Simulation summary

GFN1-xTB (tight binding) gives Nb4Se7S [P3m1] (remark: doubtful: it relaxed to a cell whose proportions differ from the given one's by over 8%) an average volume per atom of 17.1 Å³/atom.
r²SCAN gives CaMg5Cu2 [Immm] an average volume per atom of 21.6 Å³/atom.
GGA-PBEsol gives TaNiAl6 [C2] an average volume per atom of 14.9 Å³/atom.
mBEEF gives Ba3Zr2PbO9 [P-3m1] an average volume per atom of 15.2 Å³/atom.
mBEEF predicts that WCo2Ni [I4/mmm] has an average volume per atom of 11.2 Å³/atom.
GGA-PBEsol gives CrRh8 [I4/mmm] an average volume per atom of 13.3 Å³/atom.
r²SCAN+SOC gives In2Al2As3Sb [Cm] an average volume per atom of 26.9 Å³/atom.
GGA-PBEsol gives Ir2CoPt [P4mm] an average volume per atom of 13.4 Å³/atom.
r²SCAN gives Hf2PdCu2 [P4/mbm] an average volume per atom of 16.2 Å³/atom.
r²SCAN gives HfZr2Ti3Sn3 [Amm2] an average volume per atom of 20.7 Å³/atom.
SevenNet-l3i5 (machine-learned potential) predicts that Fe6Co5Ni [P-3m1] has an average volume per atom of 11.5 Å³/atom.
GGA-PBEsol predicts that VSn [P6/mmm] has an average volume per atom of 19.3 Å³/atom.